crystal; symmetry; case; theory; remark; result
hexagonal La2O3; -; O-O pair (O_i–O_i), charge -2, on the O site with 6 La at 2.73 Å, atom: O with 6 La at 2.50 to 2.62 Å and 8 O at 2.65 to 3.10 Å, part of the defect; r²SCAN; -; ground-state q_Bader(O) -1.34 e
the aqueous cleavage of the Al-N bond of Al(OH)F(H2O)-NHAl(OH)2(H2O) (a cluster model of AlN) by water; -; 3 further explicit waters, in pure water, hydrolysis; ωB97M-V/C-PCM//B3LYP-D4; "this method missed its lab check; includes the metal's uptake of water; the metal may hold too few waters; forms with a further bridge, which can be much lower, were left out"; "G_rel of the reactant complex (RC) at 25 °C, with the infinitely separated reactants set to zero -22.1 kJ mol⁻¹; Gibbs energy of the activated complex for aluminum–nitrogen bond rupture minus that of the isolated reactants at 25 °C 27.9 kJ mol⁻¹; G(product complex) − G(separated reactants) at 25 °C -72.1 kJ mol⁻¹"
antipolar orthorhombic (Pbca) ZrO2 doped with 6.25 cat.% Mg, charge-compensated by oxygen vacancies on 3.12% of the O sites; -; in-plane lattice fixed to the polar phase's (001) plane at +2% biaxial strain, most stable orientation of this phase, one Zr30Mg2O62 special quasirandom structure; HSE06 on r2SCAN+rVV10 geometries; not checked against measurements; energy referenced to the polar Pca21 film -8.5 meV per formula unit
rearranged form of hydroxylated tetragonal SrTiO3(001), SrO-ended, with OH that bridge two Sr and lattice OH, after replacing 6.6 OH per nm² by F; -; reaction OH(surface) + HF(g) → F(surface) + H2O(g), 1.21 nm² cell; (RPA+rSE)@PBEsol//r2SCAN+rVV10; "not checked against measurements; rSE may overbind here"; ΔEr averaged over coverage from 0 to this value -0.62 eV
amorphous oxide of In and Ga in the atomic ratio 3:1; -; "O atom (of a hydroxyl; neighbours In at 2.25 Å (which has 6 O), In at 2.25 Å (6 O), In at 2.63 Å (6 O); H at 0.972 Å; 0.97 Å from the defect) at interstitial H (charge +1; as a hydroxyl; nearest metals Ga at 2.5 Å, In at 2.5 Å, In at 2.6 Å, In at 2.6 Å and In at 3.1 Å)"; r²SCAN; "not checked against measurements; a learned potential made the glass; without the cell's charged background, about 0.2 eV higher per unit of positive charge; with the core hole its sign may differ"; "initial-state chemical shift of the O 1s binding energy from its mean in the defect-free film 0.87 eV; initial-state oxygen 1s core-electron binding energy minus that of the same atom without the defect 1.28 eV"
(110)-oriented molybdenum with 7.2 × 10¹⁴ hydrogen atoms/cm² added to its bare surface; -; recoil ejection of MoH from the surface, outward-normal kick to the whole MoH group incl. shared ligands, 10 Mo-Mo, 1 Mo-H and 2 H-Mo bonds to the surface, Mo 1.11 Å below the highest atom, 0.84 nm² cell, 0 K, single trajectory at 8.089 eV recoil, departing fragment = kicked atoms plus ligands still attached, minus any that broke away; r2SCAN molecular dynamics; -; "force pulling the departing fragment back at t = 13.99 fs 3.02 eV/Å; force pulling the departing fragment back at t = 27.19 fs 2.18 eV/Å; force pulling the departing fragment back at t = 42.59 fs 2.69 eV/Å; force pulling the departing fragment back at t = 60.13 fs 2.75 eV/Å; force pulling the departing fragment back at t = 82.13 fs 1.63 eV/Å; force pulling the departing fragment back at t = 110.73 fs 1.34 eV/Å"
V_O near the a-Al2O3/1L-MoS2 interface; -; 2.1 Å inside amorphous Al2O3 from interface 1, site coordinated by 3 Al, Fermi level at the valence band maximum of single-layer MoS2, relative to O2 molecules; HSE06+D3(BJ); "one site in one model; not converged with the cell's size; not checked against measurements"; "formation energy (q = +1) 4.71 eV; formation energy (q = 0) 6.37 eV"
wurtzite BeO; -; B at the Be position (BBe), net magnetization 1 μB (q = -2), 0 μB (q = -3), metastable geometry for q = -2; DD-r2SCAN; "one charge is never the lowest (negative U); one vibration describes it poorly; such values missed their lab check"; "SHR in charge state -2, from the geometry of charge state -3 36; effective phonon energy ħΩ in charge state -2, along the -2/-3 configuration coordinate 67 meV; SHR in charge state -3, from the geometry of charge state -2 34; effective phonon energy ħΩ in charge state -3, along the -2/-3 configuration coordinate 72 meV; emission bandwidth at 0 K for hole capture by a center of charge -3 0.74 eV"
Ti; P63/mmc; Fe migration by the vacancy mechanism, on Ti's site, paired with a vacancy of Ti; PBEsol on r2SCAN geometries; not checked against measurements; solute–vacancy binding enthalpy at 0 K (positive when the pair is bound) 0.07 eV
zinc-blende GaAs; F-43m; Zn on Ga's site next to a vacancy of As, charge +1, spin 1/2, about Cs symmetry, nucleus: Ga with 4 As at 2.45 to 2.47 Å, 4.03 Å from the atom with the most spin, mean of 2 alike; HSE; "this charge is never the stable one; the isotropic part lacks core polarization"; "⁶⁹Ga isotropic hyperfine coupling 58.0 MHz; anisotropic part (A∥ − a_iso)/2 of the ⁶⁹Ga hyperfine interaction 4.41 MHz"
the aqueous cleavage of the Si-N bond of Si(OSi(OH)3)(OH)2-NHSiH3 (a cluster model of nitride with silica on it) by HF with HCl; -; 3 further explicit waters, etchant at 1 mol/L, its parts already together, associative path; ωB97M-V/SMD//B3LYP-D4; this method missed its lab check; "G_rel of the reactant complex (RC) at 25 °C, with the infinitely separated reactants set to zero -2.2 kJ mol⁻¹; free energy of TS1 (Si–F formation with H transfer) relative to the isolated reactants at 25 °C 11.1 kJ mol⁻¹; free energy ΔG of the reaction intermediate referenced to infinitely separated reactants (adduct, 25 °C) -32.8 kJ mol⁻¹; relative free energy of TS2 at 25 °C (Si-N cleavage, separated reactants taken as zero) -11.9 kJ mol⁻¹; G(product complex) − G(separated reactants) at 25 °C -76.3 kJ mol⁻¹"
Pt at the coincidence interface of Cu(111) with two sheets of graphene; -; area per solute 0.66 nm², commensurate at 12:13 surface cells, twist angle of 16.1°, in-plane strains of -1.5% and -1.5% in the graphene; RPBE+D4; "not checked against measurements; an idealized interface, with no sites tried inside the graphene"; ΔE_seg for the most stable segregation site, bulk Cu substitutional reference (negative = attractive) -0.27 eV